{"formula": "Ga2Sb2Se3Te3", "sg": "Cm", "xc": "PBE+D3(BJ)", "average distance from the Ga site to its 6 nearest neighbors [Å]": 2.740}
{"formula": "ordered Sc0.5Ga0.5N", "sg": "C2/m", "xc": "LDA", "average distance from the Ga site to its 6 nearest neighbors [Å]": 2.144}
{"formula": "Sc7GaN8", "sg": "C2/m", "xc": "PBE", "average distance from the Ga site to its 6 nearest neighbors [Å]": 2.224}
{"formula": "GaIn3Cu4O8", "sg": "C2/m", "xc": "PBEsol", "average distance from the Ga site to its 6 nearest neighbors [Å]": 2.038}
{"formula": "GaVLi2O4", "sg": "P2/m", "xc": "PBE", "average distance from the Ga site to its 6 nearest neighbors [Å]": 2.027}
{"formula": "Ga2InSc3N6", "sg": "C2", "xc": "r2SCAN", "average distance from the Ga site to its 6 nearest neighbors [Å]": 2.181}
{"formula": "GaAlSc4N6", "sg": "C2", "xc": "PBE", "average distance from the Ga site to its 6 nearest neighbors [Å]": 2.198}
{"formula": "Ga2InYN4", "sg": "P2/m", "xc": "PBEsol", "average distance from the Ga site to its 6 nearest neighbors [Å]": 2.178}
{"formula": "AlGaCu2O4", "sg": "P2/m", "xc": "PBE", "average distance from the Ga site to its 6 nearest neighbors [Å]": 2.008}
{"formula": "GaAlSc2N4", "sg": "Cm", "xc": "PBEsol", "average distance from the Ga site to its 6 nearest neighbors [Å]": 2.165}
{"formula": "YSc2Ga3N6", "sg": "Cm", "xc": "PBEsol", "average distance from the Ga site to its 6 nearest neighbors [Å]": 2.215}
{"formula": "AlInGaN3", "sg": "C2/m", "xc": "PBEsol", "average distance from the Ga site to its 6 nearest neighbors [Å]": 2.151}
{"formula": "GaAgK2F6", "sg": "Fm-3m", "case": "on the lattice of K2AgInF6", "xc": "PBEsol", "remark": "doubtful", "average distance from the Ga site to its 6 nearest neighbors [Å]": 1.934}
{"formula": "ordered Ga0.5In0.5N", "sg": "C2/m", "xc": "PBE", "average distance from the Ga site to its 6 nearest neighbors [Å]": 2.255}